First-principles data

We ran PET-OMAD-S+D3(BJ) (machine-learned potential) on GeSiC2 (space group P-6m2) (+0.5% uniaxial strain along [1-100]) and found that its elastic strain energy is 0.369 meV/atom and its σ (uniaxial, tension positive) is 1.898 GPa.
When In₃S₂Se₂ (space group C2/m) ((001) biaxial strain, ε∥ = -4.5%, ε⊥ = 0) is calculated with PET-OMat-S (machine-learned potential), the elastic strain energy is 35.25 meV/atom and the mean in-plane normal stress in the tension-positive convention is -5.780 GPa.
We ran TM on rhombohedral KNbO3 (space group R3m) (+1.5% uniaxial strain along [1-100], other dimensions held) and found that its elastic strain energy is 1.700 meV/atom and its σ (uniaxial, tension positive) is 3.220 GPa.
When zirconium palladium oxide (ZrPd₂O₆) (space group P-31m) (under uniaxial strain of +1% in the [1-100] direction, other dimensions fixed) is calculated with SevenNet-l3i5 (machine-learned potential), the elastic strain energy is 1.132 meV/atom and the σ (uniaxial, tension positive) is 3.050 GPa.
When GeS₂ (space group I-42d) (under uniaxial strain of -1.2% in the [110] direction) is calculated with MACE-MPA-0 (machine-learned potential), the elastic strain energy is 0.244 meV/atom and the σ (uniaxial, tension positive) is -0.259 GPa.
We ran GFN1-xTB (tight binding) on GeSi₅ (space group I-4m2) (under uniaxial strain of -1.6% in the [001] direction) and found that its elastic strain energy is 1.491 meV/atom and its σ (uniaxial, tension positive) is -1.319 GPa.
When the Ag-Cu compound AgCu₈ (space group I4/mmm) ((001) in-plane biaxial strain of +2.4%) is calculated with r²SCAN (remark: doubtful), the elastic strain energy is 4.164 meV/atom.
We ran DFT-LDA on potassium indium oxide (KInO₂) (space group P6₃/mmc) ((11-20) in-plane biaxial strain of -1%) and found that its elastic strain energy is 1.798 meV/atom and its mean in-plane normal stress in the tension-positive convention is -2.094 GPa.
We ran r²SCAN+D3(BJ) on Ag₂BInS₄ (space group I-4) ((001) in-plane biaxial strain of +2%) and found that its elastic strain energy is 3.078 meV/atom and its mean in-plane normal stress in the tension-positive convention is 1.220 GPa.
When F₂HNa₃ (space group Immm) (under uniaxial strain of -0.8% in the [001] direction) is calculated with DFT-LDA, the elastic strain energy is 0.251 meV/atom and the σ (uniaxial, tension positive) is -0.580 GPa.
We ran MACE-MPA-0+D3(BJ) (machine-learned potential) on AlBiBrS₄Sb (space group Cm) ((001) biaxial strain, ε∥ = -2.4%, ε⊥ = 0) and found that its elastic strain energy is 10.12 meV/atom and its mean in-plane normal stress in the tension-positive convention is -3.086 GPa.
We ran rVV10 on β-V2O5 (space group P21/m) (-2.4% biaxial strain in the (001) plane) and found that its elastic strain energy is 10.11 meV/atom and its mean in-plane normal stress in the tension-positive convention is -5.755 GPa.
When trigonal LiNbO₃ ((11-20) in-plane biaxial strain of -0.5%) is calculated with PET-OMat-S (machine-learned potential), the elastic strain energy is 0.424 meV/atom and the mean in-plane normal stress in the tension-positive convention is -1.181 GPa.
We ran PET-MAD-S 1.6+D3(BJ) (machine-learned potential) on Cl₃IPt (space group C2/m) ((001) in-plane biaxial strain of -1.2%) (remark: doubtful) and found that its elastic strain energy is 1.284 meV/atom and its mean in-plane normal stress in the tension-positive convention is -0.673 GPa.
We ran vdW-DF3-opt2 on NOP (space group Cc) ((001) biaxial strain, ε∥ = +3%, ε⊥ = 0) and found that its elastic strain energy is 6.625 meV/atom and its mean in-plane normal stress in the tension-positive convention is 2.900 GPa.
When SrCu2O2 (space group I41/amd) (+2% uniaxial strain along [001]) is calculated with r²SCAN+D4, the elastic strain energy is 2.455 meV/atom and the σ (uniaxial, tension positive) is 2.704 GPa.
When ordered Sn₀.₁₂₅Si₀.₈₇₅ (space group P-4m2) ((001) in-plane biaxial strain of -1.2%) is calculated with r²SCAN, the elastic strain energy is 3.264 meV/atom and the mean in-plane normal stress in the tension-positive convention is -2.038 GPa.
When CdSbO2F (space group P21/m) (-0.5% biaxial strain in the (100) plane) is calculated with DFT-LDA, the elastic strain energy is 0.344 meV/atom and the mean in-plane normal stress in the tension-positive convention is -0.765 GPa.
We ran WC on 2H-AlCuO₂ ((11-20) in-plane biaxial strain of -1.2%) and found that its elastic strain energy is 4.497 meV/atom and its mean in-plane normal stress in the tension-positive convention is -6.103 GPa.
We ran SevenNet-0 (machine-learned potential) on magnesium tin bromide (MgSnBr₆) (space group R-3) ((0001) biaxial strain, ε∥ = +3%, ε⊥ = 0) and found that its elastic strain energy is 5.273 meV/atom and its mean in-plane normal stress in the tension-positive convention is 0.689 GPa.
We ran MACE-MPA-0+D3(BJ) (machine-learned potential) on Ca₃S₄Sb₂Te₂ (space group R-3m) ((0001) biaxial strain, ε∥ = +1.5%, ε⊥ = 0) and found that its elastic strain energy is 3.946 meV/atom and its mean in-plane normal stress in the tension-positive convention is 1.563 GPa.
When potassium silver oxide (KAgO₂) (space group C2/c) ((001) in-plane biaxial strain of +1%) is calculated with r²SCAN, the elastic strain energy is 0.620 meV/atom and the mean in-plane normal stress in the tension-positive convention is 0.491 GPa.
When zinc-blende ZnSe (space group F-43m) (+1.5% uniaxial strain along [110]) is calculated with r²SCAN, the elastic strain energy is 1.277 meV/atom and the σ (uniaxial, tension positive) is 1.193 GPa.
When alpha-AgGaO2 (space group R-3m) (-2% biaxial strain in the (0001) plane) is calculated with vdW-DF-C09, the elastic strain energy is 9.487 meV/atom and the mean in-plane normal stress in the tension-positive convention is -6.547 GPa.
We ran r²SCAN on zincblende MgTe ((111) biaxial strain, ε∥ = -3%, ε⊥ = 0) and found that its elastic strain energy is 17.19 meV/atom and its mean in-plane normal stress in the tension-positive convention is -2.935 GPa.
When Ga2NAs (space group P-4m2) (+4.5% shear strain between [110] and [001]) is calculated with r²SCAN, the elastic strain energy is 7.795 meV/atom and the τ_shear is 3.407 GPa.
When CaLaPd2As2 (space group P-3m1) (+3.6% uniaxial strain along [11-20]) is calculated with GGA-PBEsol (remark: doubtful), the elastic strain energy is 8.464 meV/atom.
When M'-YTaO4 (space group P2/c) (-1% biaxial strain in the (010) plane) is calculated with CHGNet 0.3.0 (machine-learned potential), the elastic strain energy is 1.881 meV/atom and the mean in-plane normal stress in the tension-positive convention is -2.521 GPa.
We ran GGA-PBEsol on AgAuCa₂Te₆Y₂ (space group Amm2) ((001) in-plane biaxial strain of -1%) and found that its elastic strain energy is 1.350 meV/atom and its mean in-plane normal stress in the tension-positive convention is -0.780 GPa.
When bismuth molybdenum nitride (BiMoN₃) (space group Cmcm) ((001) in-plane biaxial strain of -3%) is calculated with GGA-PBEsol, the elastic strain energy is 23.38 meV/atom and the mean in-plane normal stress in the tension-positive convention is -9.613 GPa.
We ran r²SCAN+D4 on sodium lithium silver iodide (NaLi₂AgI₄) (space group I-42m) (under uniaxial strain of -1.5% in the [110] direction) and found that its elastic strain energy is 0.260 meV/atom and its σ (uniaxial, tension positive) is -0.159 GPa.
When orthorhombic Bi₂S₃ (+3.6% [010]/[100] shear strain) is calculated with rVV10, the elastic strain energy is 0.581 meV/atom and the τ_shear is 0.199 GPa.